1. ZrTi2Co6Ge3 (Immm, no. 71): DFT-PBEsol mixing energy relative to TiCo2Ge and ZrCo2Ge in the Fm-3m structure 9.121 meV per atom, Voigt-Reuss-Hill Poisson ratio ν_VRH 0.322, polycrystalline longitudinal sound velocity 6.049 km/s, transverse wave speed cT in a polycrystalline solid 3.097 km/s, Debye temperature (elastic) 445.4 K